With LDA, we obtain for In2AgMnTe4 [I-42m] (remark: doubtful: it includes the strain energy of another functional's geometry) an E_form of 0.0 eV per atom.
With PBEsol, we obtain for CoNiMo2 [P4/mmm] (remark: doubtful) an E_form of 0.0 eV per atom.
With r2SCAN+D3(BJ), we obtain for BiSb3Te3 [R-3m] an E_form of -0.1 eV per atom.
Calculations on Ga2CdO4 [P-42m] with MACE-MPA-0 (machine-learned potential) yield an E_form of -1.7 eV per atom. As measured, Ga2CdO4 (Fd-3m) has a formation enthalpy of -1355 kJ/mol (298 K).